DFT results

We ran PBEsol on rescaled r²SCAN geometries on Cl_i in Ru2Al3 (I4/mmm, #139) (most stable site, Cl next to 2 Al and 4 Ru, Cl taken from HCl with release of H2) (remark: not checked against measurements) and found that its solution energy (without zero-point energy) is 4.79 eV and its solution energy (with zero-point energy from r2SCAN) is 4.81 eV.
We ran r²SCAN on r²SCAN+rVV10 geometries on one HF molecule in porous low-k organosilicate glass (SiCOH) with two methyl groups per three Si atoms (simulated as Si27C18O45H54) (at one cell's lowest site, centred 2.62 Å from the nearest atom of the undisturbed glass, closest contact H to O 1.66 Å) (remark: not checked against measurements; the glass is a bond-switching model) and found that its solution energy (from the free gas, negative if bound) is -0.41 eV.
We ran RPBE on rescaled r²SCAN geometries on S_i in TiSi2 (Fddd, #70) (most stable site, S takes a site of Si and pushes that atom out, S next to 5 Ti and 4 Si, host Si displaced off the lattice sites, S taken from S2 gas) (remark: not checked against measurements) and found that its solution energy (without zero-point energy) is 2.02 eV and its solution energy (with zero-point energy from r2SCAN) is 2.05 eV.
We ran r²SCAN+rVV10 on rescaled r²SCAN geometries on C_i in PtAl2 (Fm-3m, #225) (most stable site, C next to 1 Pt and 4 Al, host Pt displaced off the lattice sites, C taken from diamond) (remark: not checked against measurements; a lower, broken-up form of the interstitial isn't counted) and found that its solution energy (without zero-point energy) is 2.78 eV.
We ran r2SCAN on an extra Na atom in amorphous Ru37Ta37N26 (relaxed from the largest voids, mean over sites) (remark: not checked against measurements; a learned potential made the glass) and found that its solution energy (against bulk Na) is 1.41 eV.
When one CO molecule in BPSG with an atomic ratio B:P:Si = 3:2:14 (modeled as Si28B6P4O75) (at one cell's lowest site, centred 3.03 Å from the nearest atom of the undisturbed glass, closest contact O to O 2.83 Å) is calculated with rev-vdW-DF2 on r²SCAN+rVV10 geometries (remark: not checked against measurements; the glass is a bond-switching model), the solution energy (from the free gas, negative if bound) is -0.22 eV.
When magnesium interstitial in amorphous Al2O3 (charge +2, Fermi level at mid-gap, mean over cells' lowest sites) is calculated with HSE06 on r²SCAN geometries (remark: not checked against measurements; a learned potential made the glass), the solution energy (against a free Mg atom) is -4.04 eV.
When the bound F–vacancy pair, with the vacancy on the Ti site, in TiAlN2 (I41/amd, #141) (F next to 2 Ti and 5 N and 1 Al, one Al atom moved from its own site to a site of Ti, including the vacancy's formation, F taken from HF with release of H2, removed Ti referred to the pure element) is calculated with RPBE on rescaled r²SCAN geometries (remark: not checked against measurements), the solution energy (without zero-point energy) is 5.63 eV and the solution energy (with zero-point energy from r2SCAN) is 5.60 eV.
When an extra Mg atom in amorphous SiO2 with one OH group per six Si (charge +2, Fermi level at mid-gap, mean over cells' lowest sites) is calculated with PBEsol on r²SCAN geometries (remark: not checked against measurements; the glass is a bond-switching model), the solution energy (against bulk Mg) is -0.88 eV and the solution energy (against a free Mg atom) is -2.60 eV.
When Li_W in W (Im-3m, #229) is calculated with RPBE on r²SCAN geometries (remark: not checked against measurements), the solution energy (against bulk Li) is 1.37 eV.
When Au_Ti in Ti2N (P42/mnm, #136) is calculated with optB86b-vdW on r²SCAN geometries (remark: not checked against measurements), the solution energy (against bulk Au and bulk Ti) is 3.93 eV.
We ran HSE06 on r²SCAN geometries on an extra Mg atom in amorphous Si3N4 (charge 0, mean over cells' lowest sites) (remark: not checked against measurements; a learned potential made the glass; the guest binds to a flaw of the glass in some cells) and found that its solution energy (against a free Mg atom) is -2.57 eV.
When O trapped at a vacancy of Pd in Pd2Si (P-62m) (the lowest of the inequivalent Pd sites, O next to 2 Si, including the vacancy's formation, O taken from H2O with release of H2, removed Pd referred to the pure element) is calculated with r2SCAN (remark: not checked against measurements; the whole cell distorts, so it may depend much on the cell's size), the solution energy (without zero-point energy) is 2.33 eV and the solution energy (with zero-point energy) is 2.11 eV.
When ruthenium interstitial in amorphous Ru50Zr50 (relaxed from the largest voids, mean over sites) is calculated with r2SCAN (remark: not checked against measurements; a learned potential made the glass), the solution energy (against bulk Ru) is -0.03 eV and the solution energy at the easiest hop's saddle (against bulk Ru) is 1.10 eV.
When one H2O molecule in PSG with a cation fraction P/(P + Si) of 1/9 (model Si32P4O74) (at one cell's lowest site, centred 2.42 Å from the nearest atom of the undisturbed glass, closest contact H to O 1.67 Å) is calculated with r²SCAN on r²SCAN+rVV10 geometries (remark: not checked against measurements; the glass is a bond-switching model), the solution energy (from the free gas, negative if bound) is -0.40 eV.
We ran r2SCAN on an extra Sb atom in amorphous Si3N4 (charge +3, Fermi level at mid-gap, mean over cells' lowest sites) (remark: not checked against measurements; a learned potential made the glass; the guest binds to a flaw of the glass in some cells) and found that its solution energy (against bulk Sb) is 5.11 eV and its solution energy (against a free Sb atom) is 2.57 eV.
When one Cl2 molecule in amorphous phase of Si4O5N2 (at one cell's lowest site, centred 2.55 Å from the nearest atom of the undisturbed glass, closest contact Cl to O 2.80 Å) is calculated with r²SCAN on r²SCAN+rVV10 geometries (remark: not checked against measurements; a learned potential made the glass; for the intact gas, which may also react with the glass), the solution energy (from the free gas, negative if bound) is 0.55 eV.
When Co on C's site in Mo2C (Pbcn) (rich limits set by the pure elements or spontaneous vacancies, ignoring other compounds) is calculated with RPBE on r²SCAN geometries (remark: not checked against measurements), the solution energy (Mo-rich, Co from bulk Co) is 3.32 eV and the solution energy (C-rich, Co from bulk Co) is 3.87 eV.
When lithium interstitial in amorphous MgAl2O4 (charge +1, Fermi level at mid-gap, mean over cells' lowest sites) is calculated with PBEsol on r²SCAN geometries (remark: not checked against measurements; a learned potential made the glass), the solution energy (against bulk Li) is -2.04 eV and the solution energy (against a free Li atom) is -3.72 eV.
We ran PBEsol on r²SCAN geometries on an extra Cu atom in amorphous SiO2 of ordinary density, built by bond switching (charge 0, mean over cells' lowest sites) (remark: not checked against measurements; the glass is a bond-switching model) and found that its solution energy (against bulk Cu) is 3.79 eV and its solution energy (against a free Cu atom) is -0.28 eV.
When Au_Si in Ti5Si3 (P63/mcm, #193) (rich limits set by the pure elements or spontaneous vacancies, ignoring other compounds) is calculated with PBEsol on r²SCAN geometries (remark: not checked against measurements), the solution energy (Ti-rich, Au from bulk Au) is -0.57 eV and the solution energy (Si-rich, Au from bulk Au) is 1.66 eV.
When an extra Al atom in borosilicate glass with four B to 15 Si (charge +3, Fermi level at mid-gap, mean over cells' lowest sites) is calculated with r²SCAN+rVV10 on r²SCAN geometries (remark: not checked against measurements; the glass is a bond-switching model), the solution energy (against bulk Al) is 4.47 eV and the solution energy (against a free Al atom) is 0.74 eV.
When Ru_V in VN (P-6m2, #187) is calculated with RPBE on r²SCAN geometries (remark: not checked against measurements), the solution energy (against bulk Ru and bulk V) is 3.39 eV.
We ran HSE06 on r²SCAN geometries on an extra Ca atom in ordinary-density amorphous SiO2 built by bond switching (charge +1, Fermi level at mid-gap, mean over cells' lowest sites) (remark: not checked against measurements; the glass is a bond-switching model) and found that its solution energy (against a free Ca atom) is -2.63 eV.